First-principles data

## (O<sub>2</sub>)_i in a-InGaO (In:Ga = 3:1), at a site beside a void where it rests at charge 0 as a triplet O2 molecule, with O bonded to In at 2.64 Å, and O bonded to no metal
HISS results
remark: a learned potential made the glass; not checked against measurements, and a related check on crystals missed; one site in one model
effective correlation energy U: 0.47 eV

## uncovered (111) face of rhodium, C atom (in C2H5Ga; bonded to 3 H and C) of reacted GaEt3 (split into C2H5Ga (on Rh) and 2 × C2H5 (on Rh)), coverage 1.01 per nm²
r²SCAN ΔSCF on r²SCAN+rVV10 geometries results
remark: its lab check passed, but had no case like this; other products may be lower; the hole is probably overscreened in this small cell; a charge-transfer final state, so the main line may lie higher
core-level C 1s binding energy (from the Fermi level, calibrated to one measured line): 284.83 eV

## gas-phase reaction HF + cyclo[NHSiH2NHSiH2] → NH2SiH2NHSiH2F, second reactant: a molecular model of a silazane ring of two Si; surface modeled: silicon nitride
r²SCAN-D4//ωB97X-D3(BJ) results
remark: not checked against measurements; a structure keeps a stray imaginary mode
reaction enthalpy at 298 K: -184.8 kJ/mol

## N-MoF<sub>5</sub>* on AlN(0001) (surface Al terminated by 75% NH<sub>2</sub> and 25% NH<sub>3</sub>), formed by reaction of MoF<sub>6</sub> with N-H* and elimination of HF, reaction MoF5* + H2 → MoHF4* + HF, 1.00 nm² cell, gas at 10 Pa
transition-state theory on optB88-vdW//r²SCAN+rVV10 results
remark: not checked against measurements; a lower path may exist; the adsorbed by-product has given its proton to another atom; the polar slab has an unscreened field; the precursor's own reaction is doubtful; the reference surface relaxed to a lower form
log10 of the net rate per site in s⁻¹, ignoring competing reactions (150 °C): -14.0
log10 of the net rate per site in s⁻¹, ignoring competing reactions (250 °C): -11.0
log10 of the net rate per site in s⁻¹, ignoring competing reactions (350 °C): -9.0
log10 of the net rate per site in s⁻¹, ignoring competing reactions (450 °C): -7.6

## Cl adsorbed on clean Al(111), coverage 1.2 nm⁻², reaction 1/2 Cl2(g) → Cl(surface), 0.83 nm² cell
r²SCAN+rVV10 results
remark: this method missed its lab check
mean reaction energy (from zero up to this coverage): -2.23 eV

## amorphous 2:1:1 indium-gallium-zinc oxide, O atom (neighbours In at 2.06 Å (which has 5 O), In at 2.13 Å (6 O), In at 2.15 Å (5 O); 2.97 Å from the defect) at an O vacancy (charge +2; the missing O was bonded to 1 In and 2 Ga; nearest metals In at 2.1 Å, Ga at 2.6 Å, Ga at 2.7 Å, Zn at 3.2 Å and In at 3.3 Å)
r²SCAN with half a core hole results
remark: such values missed their lab check; a learned potential made the glass
shift of the onset of the O K-edge absorption (relative to the same atom without the defect): -0.38 eV
shift of the centroid of the O K-edge absorption (relative to the same atom without the defect): -0.11 eV

## Si-I, In–vacancy pair (In<sub>Si</sub>–Va<sub>Si</sub>), net spin 0 μB at charge +1 and 1 μB at charge 0
DFT-HSE06 results
remark: it has rearranged away from the named sites; such energies were too low in their lab check
vertical emission energy if radiative (electron capture at charge +1): 0.74 eV
vertical photoionization energy (electron release from charge 0): 0.81 eV
vertical emission energy if radiative (hole capture at charge 0): 0.32 eV
vertical photoionization energy (hole release from charge +1): 0.40 eV

## a-InGaZnO<sub>4</sub> (cooling rate 270 K/ps), In atom (bonded to 4 O and 1 H; to 5 O without the defect; 1.94 Å from the defect) at an O vacancy holding one H (charge +1; as H on metal; the missing O was bonded to 2 In and 1 Ga; nearest metals Ga at 1.5 Å, In at 2.2 Å, In at 2.7 Å, Ga at 3.5 Å and Ga at 3.6 Å)
HSE06 on r²SCAN geometries results
remark: such values missed their lab check, which had only other elements; a learned potential made the glass
quadrupole coupling C_Q of ¹¹⁵In: -129 MHz

## a-SiO<sub>2</sub> slab with 4.1 surface OH per nm², bis(ethylcyclopentadienyl)ruthenium adsorbed on a full inhibitor layer of trimethoxy(propyl)silane (bound by Si(nPr)(OMe)3 + H* → SiC5H13O2* + CH4O; 2.8 per nm²), less one molecule per cell,, 1.45 nm² cell
rev-vdW-DF2//r²SCAN+rVV10 results
remark: not checked against measurements; one patch of a glass that a learned potential made; the slab has a lower form
molecular adsorption energy (negative if bound): -0.75 eV

## Sr<sub>7</sub>Au<sub>3</sub> (P6<sub>3</sub>mc, No. 186), r2SCAN structure
PBEsol + Boltzmann transport with a constant mean free path results
remark: the same calculation in r2SCAN missed its lab check
apparent carrier density from the size of the mean Hall coefficient at 295 K: 1.03 ×10²² cm⁻³
Hall mobility at 295 K per nm of mean free path: 1.45 cm²/(V s)

## Si<sub>0.25</sub>Ge<sub>0.75</sub>(001)(2×1) with chemisorbed H on all spectator sites, gain peak (mostly the symmetric Si-H stretch of SiH3 bonded to Si) in the infrared difference spectrum (after less before, reacting groups only, field normal to the surface, 20 cm-1 line width) of the step Si2H6(g) → SiH3* + SiH3* (at the two atoms of one dimer (bare Si and bare Si)), 2.5 nm² cell
r²SCAN+rVV10 results
remark: the product may have lower forms
harmonic wavenumber: 2198 cm-1

## La-incorporated HfO<sub>2</sub>/SiO<sub>2</sub> on Si(001), O atom (bonded to 2 Si at 1.62 to 1.82 Å and 1 La at 2.48 Å; 0.4 Å into the amorphous SiO2 from the SiO2/HfO2 interface nearest the channel's lower face) in a stack
PBEsol ΔSCF on HSE06 geometries results
remark: atoms' shifts narrowly missed their lab check; one small model of the interface
core-level O 1s binding-energy shift (relative to the mean line inside the amorphous SiO2 on the channel's upper face): -0.62 eV
initial-state part of the O 1s shift (relative to the mean line inside the amorphous SiO2 on the channel's upper face): -0.24 eV
final-state (screening) part of the O 1s shift (relative to the mean line inside the amorphous SiO2 on the channel's upper face): -0.38 eV

## amorphous 2:1:2 indium-gallium-zinc oxide, In atom (bonded to 5 O; to 6 O without the defect; 2.61 Å from the defect) at an O vacancy (charge +2; the missing O was bonded to 2 In, 1 Ga and 1 Zn; nearest metals Zn at 1.9 Å, Ga at 2.0 Å, In at 2.4 Å, In at 2.6 Å and Ga at 3.3 Å)
HSE06 on r²SCAN geometries results
remark: such values missed their lab check, which had only other elements; a learned potential made the glass
quadrupole coupling C_Q of ¹¹⁵In: -273 MHz

## Li<sub>2</sub>AuIn (F-43m, No. 216), r2SCAN structure
HSE06 + Boltzmann transport with a constant relaxation time results
remark: the same calculation in r2SCAN missed its lab check on Hall coefficients for a constant mean free path
ordinary weak-field Hall coefficient at 295 K (negative if electron-like): 1.18 ×10⁻¹⁰ m³/C

## the reaction Al(Me-amd)Cl* → Al(Me-amd)* + Cl* on Al/Ni-terminated NiAl(110), Me-amd: N,N'-dimethylacetamidinate
RPBE//rev-vdW-DF2 results
remark: the top lies below the separated reactants or products
activation barrier from the adsorbed reactant: 0.16 eV

## In-Zn-O in the amorphous phase (In:Zn at. ratio 1:3), O atom (bonded to 1 In and 3 Zn; 3.99 Å from the defect) at an O vacancy holding one H (charge -1; as H on metal; the missing O was bonded to 3 In and 1 Zn; nearest metals In at 1.7 Å, Zn at 2.0 Å, Zn at 2.2 Å, Zn at 2.7 Å and Zn at 3.0 Å)
LAK on r²SCAN geometries results
remark: such values missed their lab check; a learned potential made the glass; it may ionize in a larger cell; metals trap two of the electrons, and in HSE06 such forms are almost never as stable as charge +1; the sign means little, as η is near 1
quadrupole coupling C_Q of ¹⁷O: -1.26 MHz